DFT results

Calculations on CH2C(O)CHC(CH)O adsorbed on the Mo(111) surface with rev-vdW-DF2 yield a shortest adsorbate-to-substrate C–Mo bond distance of 2.23 Å, a shortest adsorbate-to-substrate O–Mo bond distance of 2.01 Å, a longest C–C bond in the adsorbed species of 1.48 Å and an intra-adsorbate C–O bond length of 1.33 Å.